β-trisilicon tetranitride, O_N–B_Si center, charge -1, spin 1/2, on the N site with 3 Si at a mean 1.74 Å, about C1 symmetry, nucleus: Si with 4 N at 1.71 to 1.74 Å, 4.56 Å from the atom with the most spin by r2SCAN on HSE06 geometries (remark: this charge is never the stable one) → net spin on the atom (in its Voronoi cell) 0.013 electrons
reaction Al(CH3CH(CH2)CH3)(Cp)* → Al(Cp)* + CH3CH(CH2)CH3* on Al-terminated Al3Ta(110) by harmonic transition-state theory on r2SCAN+rVV10//rev-vdW-DF2 (remark: the same calculation in rev-vdW-DF2 missed its lab check on barriers; an earlier saddle may be higher) → log10 of the forward rate constant in s⁻¹ (200 °C) 7.9, log10 of the forward rate constant in s⁻¹ (300 °C) 8.8, log10 of the forward rate constant in s⁻¹ (400 °C) 9.5, log10 of the backward rate constant in s⁻¹ (300 °C, per site at unit coverages) 10.7